First-principles data

Calculations on monoclinic BaVS₃ in Cc with DFT-r2SCAN yield a density of 3.98 g/cm^3, an energy relative to the most stable decomposition products of 6 meV atom⁻¹ and a cohesive energy per atom of 4.78 eV per atom. In the lab, BaVS3 (hexagonal, P63/mmc) shows a density of 4.28 g/cm³ (X-ray diffraction).